Compound & Symmetry & Functional & Remark & Magnetization M [μ_B/atom] \\
\hline
sodium hexafluorobismuthate & Fm-3m & r²SCAN & - & 0.00 \\
Ca$_2$BaN$_2$ & P$\bar{3}$m1 & r²SCAN & - & 0.00 \\
MnHg$_3$S$_2$F$_6$ & P$\bar{3}$m1 & r2SCAN+U+rVV10 & the magnetic order is undecided & 0.25 \\
Au$_3$PtCs$_5$ & Aea2 & r²SCAN & - & 0.00 \\
Bi$_2$Mn$_2$Ba$_2$O & P6$_3$/mmc & r2SCAN+rVV10 & - & 0.00 \\
HgK$_2$SiTe$_4$ & I$\bar{4}$2m & HSE & - & 0.00 \\
P2S2F3 & Cm & r2SCAN+D4 & - & 0.00 \\
MoTaN$_2$ & P6$_3$/mmc & r²SCAN & - & 0.00 \\
B33 NiTi & Cmcm & r²SCAN & - & 0.00 \\
WVNaO$_6$ & P$\bar{3}$ & r²SCAN & - & 0.00 \\
Fe5Ti3O12 & P1 & r²SCAN & - & 0.60 \\
MnRbF$_4$ & P2 & GGA-PBE & - & 0.67 \\
FeBa$_2$P$_2$ & Ibam & r2SCAN+rVV10 & the magnetic order is undecided & 0.00 \\
Sn$_3$PbO$_4$ & P4/nmm & r²SCAN & - & 0.00 \\
HfLi$_2$S$_3$ & C2/m & GGA-PBE & - & 0.00 \\
TcCsH$_8$ & P$\bar{6}$2m & r²SCAN & - & 0.00 \\
BaLi$_2$S$_2$ & I4/mmm & r2SCANh & - & 0.00 \\
Be$_2$Y$_3$LaO$_8$ & P$\bar{1}$ & r²SCAN & - & 0.00 \\
Nb$_2$Fe$_5$O$_{12}$ & R3 & r2SCAN+rVV10 & - & 0.21 \\
Rb2MnS6 & R-3 & r²SCAN & - & 0.00 \\
GaAg$_4$Ca$_4$ & I4/mmm & GGA-PBEsol & - & 0.00 \\
Pb$_3$K$_5$As$_3$ & Pnma & r2SCAN+rVV10 & - & 0.00 \\
HgPbF$_6$ & R$\bar{3}$ & r2SCAN+rVV10 & - & 0.00 \\
cubic antiperovskite Ca$_3$SbN & - & GGA-PBE & - & 0.00 \\